Computed values

compound  case  theory  remark  result
the reaction SiH3Cl* → SiH3* + Cl* on Cu(111)  -  optB88-vdW//rev-vdW-DF2  not checked against measurements  reaction energy (each species adsorbed separately) -0.54 eV
B2* → 2 B* on the Al-terminated (100) surface of RuAl  -  optB88-vdW//rev-vdW-DF2  not checked against measurements  reaction energy (each species adsorbed separately) 1.30 eV
the reaction N2* → 2 N* on Co/Si-terminated CoSi(100) precovered with 15.4 Si per nm²  1.17 nm² cell  rev-vdW-DF2  not checked against measurements; the surface itself rearranges  reaction energy (each species adsorbed separately) -2.59 eV
BH2OC(CH3)(CHC(CH3)(O))* → BHOC(CH3)(CHC(CH3)(O))* + H* on Mo(111)  -  optB88-vdW//rev-vdW-DF2  not checked against measurements  reaction energy (each species adsorbed separately) -0.41 eV
the reaction N2H4* + O* → NH2NH* + OH* on Ru(0001) precovered with 5.9 O per nm²  1.02 nm² cell  optB88-vdW//rev-vdW-DF2  not checked against measurements  reaction energy (each species adsorbed separately) -0.16 eV
loss of Cl from Al(CH3CH(CH2)CH3)2Cl* to form Al(CH3CH(CH2)CH3)2* + Cl* on the RhAl(110) facet with a mixed aluminum–rhodium top layer  -  optB88-vdW//rev-vdW-DF2  this method puts whole depositions too far uphill; an adsorbate has partly split  reaction energy (each species adsorbed separately) -0.04 eV
CH3CHCH2* dissociation to CH3CHCH* + H* on the CoSi2(110) surface exposing both Co and Si  -  RPBE//rev-vdW-DF2  not checked against measurements  reaction energy (each species adsorbed separately) 0.28 eV
reaction Co(tmeda)* → Co(CH3N(CH3)CH2CHN(CH3)CH3)* + H* on Al/Co-terminated CoAl(110)  tmeda: tetramethylethylenediamine  optB88-vdW//rev-vdW-DF2  this method puts whole depositions too far uphill  reaction energy (each species adsorbed separately) 0.22 eV
methylated amorphous SiO2 with 2.8 Si-CH3/nm² and 1.4 OH/nm² (model of SiOCH)  reaction O-H* + APTES → O-Si(OEt)2(C3H8N)* + EtOH (APTES = (3-aminopropyl)triethoxysilane), 1.45 nm² cell  rev-vdW-DF2//r²SCAN+rVV10  not checked against measurements; one patch of a glass that a learned potential made; the slab may have a lower form  reaction energy (from the separated reactants to the adsorbed products) -0.93 eV; reaction energy (from the separated reactants to the separated products) -0.44 eV; reaction energy (from the separated reactants to the separated products, with the surface annealed) -0.81 eV; desorption energy of the gaseous product 0.49 eV
SiH3(ads) → SiH2(ads) + H(ads) on TiSi(210) (Si termination, b < c < a setting)  -  r²SCAN+rVV10//rev-vdW-DF2  not checked against measurements  reaction energy (each species adsorbed separately) 0.11 eV
Si(100)-(2×1) with two H per dimer, one on each dimer atom  reaction Si-H* + RuCpEt(CO)2 → Si-Et* + RuH(C5H5)(CO)2 (RuCpEt(CO)2 = dicarbonyl(cyclopentadienyl)(ethyl)ruthenium), 1.18 nm² cell  r²SCAN+rVV10  not checked against measurements  reaction energy (from the separated reactants to the adsorbed products) -1.19 eV; reaction energy (from the separated reactants to the separated products) -0.74 eV; desorption energy of the gaseous product 0.45 eV
surface reaction CH3I* → CH3* + I* on the Al-terminated γ-TiAl(110) surface  -  RPBE//rev-vdW-DF2  not checked against measurements  reaction energy (each species adsorbed separately) -1.08 eV
the reaction TiCl* → Ti* + Cl* on Si-terminated C54-TiSi2(111) precovered with 8.8 Si per nm²  1.36 nm² cell  r²SCAN+rVV10//rev-vdW-DF2  this method puts whole depositions too far uphill  reaction energy (each species adsorbed separately) 0.80 eV
ALD surface step Al(N(CH3)2)Br2* → AlBr2* + N(CH3)2* on the Al/Sc-terminated Al3Sc(111) slab  -  r²SCAN+rVV10//rev-vdW-DF2  this method puts whole depositions too far uphill  reaction energy (each species adsorbed separately) 0.34 eV
α-phase Al2O3(0001) surface after hydroxylation, with an areal density of bridging OH of 15.3 nm⁻²  reaction O-H* + O-AlMeCl* → (O)2AlCl* + CH4 (later ligand exchange; following O-H* + AlMe2Cl → O-AlMeCl* + CH4; the grafted Al is bonded to one O and two OH of the surface), 1.37 nm² cell  ωB97M-V//r²SCAN+rVV10  not checked against measurements  reaction energy (to the separated products) -1.28 eV; reaction energy (to the adsorbed products, before desorption) -1.48 eV; desorption energy of the gaseous product 0.20 eV
the reaction cyclo[CH(SiH2)CHCHCHCH]* → (Cp)* + SiH2* on Si-terminated ZrSi2(021) (axes c < a < b)  -  r²SCAN+rVV10//rev-vdW-DF2  not checked against measurements  reaction energy (each species adsorbed separately) -0.26 eV